Calculated properties

Compound; Space group; Functional; Result
Fe2Co2Ge; R-3m; DFT-PBEsol; "elastic stiffness constant C13 108.8 GPa; elastic stiffness constant C33 384.8 GPa; elastic stiffness constant C44 81.52 GPa; maximum local spin moment 2.453 μ_B; Poisson's ratio ν_H in the Hill approximation 0.309; aggregate compressional wave velocity V_P 6.048 km/s"
Sn7C; P-43m; r2SCAN-L; mean atomic volume 30.1 Å^3/atom